{"compound": "GaSe", "system": "sheet, two monolayers in the same orientation, selenium above gallium", "method": "vdW-DF-cx", "EA [eV]": 3.95}
{"compound": "AsSbSe2Te", "system": "sheet, bilayer, 180° twist, Se on top of Te", "method": "r²SCAN", "remark": "doubtful: the k-points may have missed a band edge, or a crossing of bands", "EA [eV]": 4.68}
{"compound": "Al2SSe", "system": "sheet, bilayer, parallel stacking, Se above a hollow site", "method": "PBE+D3(BJ)", "remark": "doubtful", "EA [eV]": 4.17}
{"compound": "InSe", "system": "sheet", "method": "r²SCAN+D3(BJ)", "EA [eV]": 4.24}
{"compound": "Ga2SSe", "system": "sheet, two monolayers in the same orientation, sulfur above selenium", "method": "HSE06@PBE", "remark": "doubtful", "EA [eV]": 3.34}
{"compound": "BiSbSeTe2", "system": "sheet, two monolayers in the same orientation, tellurium above antimony", "method": "HSE03", "remark": "doubtful", "EA [eV]": 4.39}
{"compound": "BrNZr", "system": "sheet, two monolayers in the same orientation, bromine above zirconium", "method": "PBE+D3(BJ)", "EA [eV]": 4.61}
{"compound": "HfSe2", "system": "sheet", "method": "HSE06+D3(BJ)-ATM", "EA [eV]": 4.82}
{"compound": "S2Sn", "system": "sheet, two stacked monolayers, same orientation, sulfur above deeper-lying sulfur", "method": "PBE+D3(BJ)", "EA [eV]": 5.20}
{"compound": "GaInS2", "system": "sheet, bilayer, 180° twist, S above a hollow site", "method": "rev-vdW-DF2", "remark": "doubtful", "EA [eV]": 5.20}
{"compound": "BP", "system": "sheet, 180°-twisted bilayer, B-on-B stacking", "method": "DFT-LDA", "EA [eV]": 5.16}
{"compound": "MoSe2", "system": "sheet, two layers, turned 180°, Se over Mo", "method": "DFT-LDA", "EA [eV]": 4.22}
{"compound": "BiSbSnTe4", "system": "sheet, two monolayers in the same orientation, tellurium above bismuth", "method": "PW91", "remark": "doubtful", "EA [eV]": 4.11}
{"compound": "BiScSe2Te", "system": "sheet", "method": "DFT-LDA", "remark": "doubtful", "EA [eV]": 5.01}
{"compound": "InTe", "system": "sheet, 180°-twisted bilayer, Te-on-Te stacking", "method": "HSE", "EA [eV]": 3.71}
{"compound": "Bi2STe2", "system": "sheet, two monolayers in the same orientation, tellurium above sulfur", "method": "HSE06@PBE", "EA [eV]": 4.40}
{"compound": "MoTe2", "system": "sheet", "method": "r²SCAN+rVV10", "EA [eV]": 3.91}
{"compound": "SSeW", "system": "sheet, two monolayers in the same orientation, sulfur above tungsten", "method": "PBE+D3(BJ)", "remark": "doubtful", "EA [eV]": 3.27}
{"compound": "PbSb2Te4", "system": "sheet, two layers, turned 180°, Te over Sb", "method": "rev-vdW-DF2", "remark": "doubtful", "EA [eV]": 4.55}
{"compound": "Sb2SeTe2", "system": "sheet", "method": "r²SCAN+D3(BJ)", "remark": "doubtful", "EA [eV]": 4.04}
{"compound": "I2Pb", "system": "sheet, two stacked monolayers, same orientation, iodine above deeper-lying iodine", "method": "HSE03", "EA [eV]": 3.69}
{"compound": "GaInSe2", "system": "sheet, two monolayers in the same orientation, selenium above gallium", "method": "PBE+D3", "remark": "doubtful", "EA [eV]": 4.36}
{"compound": "Br2Pb", "system": "sheet, two monolayers in the same orientation, bromine above lead", "method": "optB88-vdW", "EA [eV]": 4.41}
{"compound": "S2Zr", "system": "sheet", "method": "SCAN", "EA [eV]": 5.30}